DFT results

compound, symmetry, functional, result
Mn1 Pt2 Sc1, "P4/mmm, #123", r2SCAN, rigidity modulus 71 GPa; E 185 GPa
AgGeSiAs3, Cm, HSE06, ρ_calc 5.19 g cm⁻³; signed distance to the hull of all other phases (positive above) 74 meV/atom